## orthorhombic SrZnSi (Pnma, No. 62)
MACE-MPA-0 (machine-learned potential) results
remark: without LO-TO splitting
maximum zone-center phonon frequency (no LO-TO splitting): 250 cm^-1

## tetragonal Na2MgSnS4 (I-42m, No. 121)
PET-MAD-S 1.6+D3(BJ) (machine-learned potential) results
remark: without LO-TO splitting
maximum zone-center phonon frequency (no LO-TO splitting): 388 cm^-1

## monoclinic Hf3SnO2 (C2/m, No. 12)
DFT-PBEsol results
remark: without LO-TO splitting
maximum zone-center phonon frequency (no LO-TO splitting): 508 cm^-1

## cubic RbYbBr3 (Pm-3m, No. 221)
MACE-MPA-0 (machine-learned potential) results
remark: without LO-TO splitting
maximum zone-center phonon frequency (no LO-TO splitting): 145 cm^-1

## monoclinic potassium metathiosilicate (C2/m, No. 12)
SG4 results
remark: without LO-TO splitting
maximum zone-center phonon frequency (no LO-TO splitting): 580 cm^-1

## orthorhombic ScTaN2O (Fmmm, No. 69)
MACE-MPA-0 (machine-learned potential) results
remark: without LO-TO splitting
maximum zone-center phonon frequency (no LO-TO splitting): 962 cm^-1

## monoclinic H8Fe3P2O12 (P2_1/c, No. 14)
hybrid DFT (HSE06) results
remark: without LO-TO splitting
maximum zone-center phonon frequency (no LO-TO splitting): 3457 cm^-1

## AuCu3-type GdSn3
DFT-PBEsol results
remark: not the ground state; without LO-TO splitting
maximum zone-center phonon frequency (no LO-TO splitting): 139 cm^-1

## Ru2Co3Pd2 (C2/m)
MACE-MPA-0 (machine-learned potential) results
remark: without LO-TO splitting
maximum zone-center phonon frequency (no LO-TO splitting): 195 cm^-1

## orthorhombic iron(II) selenate (Cmcm, No. 63)
DFT-PBEsol results
remark: not the ground state; doubtful; without LO-TO splitting
maximum zone-center phonon frequency (no LO-TO splitting): 742 cm^-1

## hexagonal Ca2PdCuP2 (P-6m2, No. 187)
PET-OMAD-S (machine-learned potential) results
remark: without LO-TO splitting
maximum zone-center phonon frequency (no LO-TO splitting): 360 cm^-1

## CsScHgF6 (P312)
SevenNet-0 (machine-learned potential) results
remark: without LO-TO splitting
maximum zone-center phonon frequency (no LO-TO splitting): 439 cm^-1

## CaLaGeSn (Amm2)
hybrid DFT (HSE06) results
remark: without LO-TO splitting
maximum zone-center phonon frequency (no LO-TO splitting): 189 cm^-1

## monoclinic C10F8 (P2_1/c, No. 14), at 0.5 GPa
rVV10 results
remark: without LO-TO splitting
maximum zone-center phonon frequency (no LO-TO splitting): 1631 cm^-1

## Al8P5As3 (Pm)
MACE-MPA-0 (machine-learned potential) results
remark: without LO-TO splitting
maximum zone-center phonon frequency (no LO-TO splitting): 440 cm^-1

## rhombohedral Ir3Pb4 (R-3m, No. 166)
MACE-MPA-0 (machine-learned potential) results
remark: without LO-TO splitting
maximum zone-center phonon frequency (no LO-TO splitting): 128 cm^-1

## B7NAs6 (I-4m2)
PET-OMat-S (machine-learned potential) results
remark: without LO-TO splitting
maximum zone-center phonon frequency (no LO-TO splitting): 785 cm^-1

## hexagonal La2NiSi3 (P-62m, No. 189)
PET-OMat-S (machine-learned potential) results
remark: without LO-TO splitting
maximum zone-center phonon frequency (no LO-TO splitting): 422 cm^-1

## tetragonal xenon tetrafluoride (I4/m, No. 87), at 2 GPa
r²SCAN+D3(BJ) results
remark: without LO-TO splitting
maximum zone-center phonon frequency (no LO-TO splitting): 538 cm^-1

## orthorhombic RbK3I4 (Cmmm, No. 65)
DFT-PBEsol results
remark: without LO-TO splitting
maximum zone-center phonon frequency (no LO-TO splitting): 121 cm^-1

## Lu5Ru4In (P4/mmm)
DFT-PBEsol results
remark: without LO-TO splitting
maximum zone-center phonon frequency (no LO-TO splitting): 168 cm^-1

## orthorhombic MgSbF5 (Immm, No. 71)
PET-MAD-S 1.6 (machine-learned potential) results
remark: without LO-TO splitting
maximum zone-center phonon frequency (no LO-TO splitting): 582 cm^-1

## rhombohedral arsenic trichloride (R-3, No. 148), at 8 GPa
rev-vdW-DF2 results
remark: without LO-TO splitting
maximum zone-center phonon frequency (no LO-TO splitting): 329 cm^-1

## cubic CrIn12 (Im-3, No. 204)
DFT (r2SCAN) results
remark: not the ground state; without LO-TO splitting
maximum zone-center phonon frequency (no LO-TO splitting): 122 cm^-1

## monoclinic Au2In2S3Te (C2, No. 5)
DFT-PBEsol results
remark: without LO-TO splitting
maximum zone-center phonon frequency (no LO-TO splitting): 331 cm^-1

## rhombohedral InAlO3 (R3c, No. 161), -1% (10-10) biaxial strain
DFT (r2SCAN) results
remark: without LO-TO splitting
maximum zone-center phonon frequency (no LO-TO splitting): 712 cm^-1

## tetragonal Cr4MgGa (P4/nmm, No. 129)
PET-OMat-S (machine-learned potential) results
remark: not the ground state; without LO-TO splitting
maximum zone-center phonon frequency (no LO-TO splitting): 321 cm^-1

## orthorhombic Zr2BAs (Cmcm, No. 63)
DFT-PBEsol results
remark: without LO-TO splitting
maximum zone-center phonon frequency (no LO-TO splitting): 493 cm^-1

## rhombohedral Pt6Te5S (R32, No. 155)
SevenNet-0 (machine-learned potential) results
remark: without LO-TO splitting
maximum zone-center phonon frequency (no LO-TO splitting): 137 cm^-1

## tetragonal Hf4NiAs (P4/mcc, No. 124)
DFT-PBEsol results
remark: without LO-TO splitting
maximum zone-center phonon frequency (no LO-TO splitting): 258 cm^-1

## Mg2SiSe4 (Fd-3m)
PET-OMat-S (machine-learned potential) results
remark: without LO-TO splitting
maximum zone-center phonon frequency (no LO-TO splitting): 374 cm^-1

## cubic sulfur hexafluoride (Im-3m, No. 229), at 6 GPa
HSE06+D3 results
remark: without LO-TO splitting
maximum zone-center phonon frequency (no LO-TO splitting): 924 cm^-1